Calculations on a (001) film of Y2O3 (yttrium oxide) (about 13 Å thick, with Sc for the outermost Y) with DFT-HSE06 yield a theoretical minimum direct band gap of 4.959 eV.

Calculations on intermetallic YScIrNi(110) (#216) (6.9 Å film) with DFT-HSE06 (remark: doubtful: it includes the strain energy of another functional's geometry) yield a surface energy γ of 1.42 J/m².

Calculations on the (101) surface plane of Hf3Si2 (hafnium silicide) (#127) (6.4 Å film) with DFT-PBEsol yield a surface energy γ of 2.57 J/m².

With DFT (LDA), we obtain for TiSn3S7Se (#6) (remark: doubtful: it includes the strain energy of another functional's geometry) an E_form of -0.72 eV atom⁻¹.